Formula, System, Method, Remark, Result
β-Si3N4(0001) with 6.0 NH2 and 6.0 NH per nm², "band of the antisymmetric N-B stretch of BH2 bonded to B and N (2 modes per cell) at the reacting site after the step N-H* + B2H6 → N-B2H5* + H2, 1.5 nm² cell", rev-vdW-DF2, such values missed their lab check in r2SCAN+rVV10; the product may have lower forms, harmonic wavenumber (intensity-weighted mean) 720 cm-1
α-cristobalite SiO2(101) with 4.9 single silanols per nm², "band of the Hf-O stretch of OH bonded to Hf (mixed with the bend of OH bonded to Hf; the lower in wavenumber of 2 such; one mode per cell) at the reacting site before the step Hf-O-H* + SiMe3(NMe2) → Hf-O-SiMe3* + HNMe2 (earlier: HfCl4 binds at O-H and loses Cl as HCl, then H2O replaces the grafted group's Cl with OH, releasing HCl (three times)), 1.6 nm² cell", r2SCAN+rVV10, "such values missed their lab check in r2SCAN+rVV10; less sure, as it couples to atoms that were held", harmonic wavenumber 617 cm-1